wurtzite BeO (P63mc), Si on Be's site, neutral / DFT-PBEsol (remark: rough, as a distortion around the defect is nearly unstable) / stretching force constant between Si and O (the 2 nearest O) 11.6 eV/Å² / stretching force constant between Si and O (the 3rd nearest O) 9.0 eV/Å² / stretching force constant between Si and O (the 4th nearest O) 2.2 eV/Å²